Calculated properties

CdInPS in R3m, donors: 5, acceptors: 5, bias: 0.3 by Kwant, on bands from HSE06 with spin-orbit coupling => tunneling current density at 0.3 V reverse bias 4.1 log₁₀ of A/cm², tunneling resistance-area product (RA) at zero bias -3.9 log₁₀ of Ω cm², forward-bias peak tunneling current 2.3 log₁₀ of A/cm²